| Formula | Case | Method | Oxygen–molybdenum–oxygen angle [deg] |
|---|---|---|---|
| gaseous MoO2Cl2⁺ | doublet, cation of: dichlorodioxomolybdenum | ωB97X-D3(BJ) | 101 |